- In2Ga3AlSb6 (space group P3m1): SevenNet-l3i5 (machine-learned potential) single-crystal elastic constant C44 13.24 GPa, Poisson's ratio (Hill) 0.296, hardness (Vickers, empirical estimate) 2.307 GPa, longitudinal wave speed cL in a polycrystal 3.202 km/s, polycrystalline transverse sound velocity 1.725 km/s, Debye temperature from elastic constants 180.1 K
- Cd4ZnHgTe6 (space group Pm): DFT-r2SCAN shortest Te–neighbor distance in the first coordination shell 2.658 Å, maximum distance from Te to its first-shell neighbors 2.868 Å
- SnMgO2 (space group I4mm): PBEsol+D3(BJ) cell volume per atom 16.5 Å3/atom
- IrNiSi2 (space group Pmn21): LAK calculated energy band gap 0.00 eV
- GeSi5N8 (space group Pm), -1.5% uniaxial strain along [010]: PBE0@PBE calculated direct gap Eg,dir 6.395 eV
- TiZrMn2O6 (space group R3): SevenNet-0 (machine-learned potential) (remark: not the ground state) single-crystal elastic constant C44 41.70 GPa, Poisson's ratio (Hill) 0.355, longitudinal wave speed cL in a polycrystal 6.300 km/s, polycrystalline transverse sound velocity 2.990 km/s, Debye temperature from elastic constants 438.3 K
- YMgAl (space group P-62m): DFT-PBEsol mass density 3.402 g/cm^3, nearest-neighbor distance averaged over all atoms 2.913 Å, unit-cell parameter a 7.179 Å, cell parameter along the c axis 4.600 Å, mean distance between the Mg site and its first-shell neighbors 2.983 Å
- VMo4Si10 (space group I4/mmm), at 5 GPa: DFT-PBEsol dilatation ΔV/V -2.224 %
- WCSe, sheet, +3% biaxial strain in its plane: DFT-PBEsol CBM depth below vacuum 4.22 eV
- In2YLaO6 (space group P3m1), at 3 GPa: DFT-r2SCAN hole eff. mass (directional harmonic avg.) 4.709 m_0
- Si2Ge5C (space group P3m1): MACE-MPA-0 (machine-learned potential) cell volume per atom 19.8 Å3/atom
- ZrSc2CaO6 (space group P2_1/c): DFT-PBEsol average of the 4 shortest interatomic distances from the Ca site 2.195 Å